Computed values

| compound | space group | case | functional | calculated energy gap [eV] |
|---|---|---|---|---|
| MoCu | No. 123 | - | revPBE | 0.00 |
| ordered Hf₀.₂₅Zr₀.₇₅O₂ | No. 38 | -3% equibiaxial strain in (001), other strain components zero | HSE06@PBE | 6.34 |
| ZrMoGeSi₃ | No. 38 | constrained to the WMoGeSi₃ lattice | SCAN | 0.00 |
| WMo3Te8 | P-6m2 | - | HSE06@PBE | 1.09 |
| CdInS₂Cl | No. 10 | - | GW (G0W0@PBEsol) | 1.43 |
| BaSrNiAsO₆ | No. 216 | +1% axial strain in the [001] direction | PBEsol | 0.00 |
| IrHf₂NbO₈ | No. 35 | - | HSE06 | 1.82 |
| Cd₄Zn₂S₅Te | No. 156 | pressure: 2 GPa | WC | 0.17 |